Q: What does r2SCAN give for CdMg5SSe5 in P3m1, #156?
A: The lowest optical phonon at the zone centre (negative if imaginary) is 30.22 cm⁻¹.